Task: estimate the B3LYP-D4/C-PCM result for water attack on cluster-modeled Y₂O₃ (YCl₂(H₂O)-OY(OH)₂(H₂O)) with Y-O bond rupture in aqueous solution (model with 3 extra explicit waters, bond hydrolysis in pure water) (remark: this method missed its lab check; the metal has fewer neighbors than in many solids, so may react far more easily than its film; the metal may hold too few waters; ωB97M-V's barriers on metals are below measured ones; forms with a further bridge, which can be much lower, were left out).
Answer: Gibbs energy rise at 25 °C (between the two points that set ωB97M-V's barrier) 51.1 kJ/mol